First-principles data

Crystal  System  Method  Remark  Energy of the segregated solute minus that of the solute on a substitutional site in bulk Ir [eV]
Ta at the Σ5 (210)[001] symmetric tilt grain boundary in fcc Ir  substituting for Ir 2.8 Å from the boundary plane, one solute atom per 0.83 nm²  r2SCAN meta-GGA  this method missed its lab check  -0.18